First-principles data

[PET-MAD-S 1.6 (machine-learned potential)] rhombohedral K1 Sc1 Se2 in R-3m: ΔE_f = -1.90 eV/atom